Computed values

compound  symmetry  theory  remark  energy of mixing ΔE_mix (reference states: Ca5Se4Te and Cd5Se4Te, both in space group I4/m) [meV per atom]
Ca3 Cd2 Se4 Te1  Cm  DFT (r2SCAN)  doubtful: the cell and its end members may not have kept one structure  12.97